Computed values

Formula	Space group	Theory	Remark	Energy of mixing from WMo2SSe5 and WMo2STe5 in the Cm structure [meV/atom]
monoclinic Mo2SSeTe4W	Cm	HSE06 hybrid DFT	doubtful: it includes the strain energy of another functional's geometry	5.012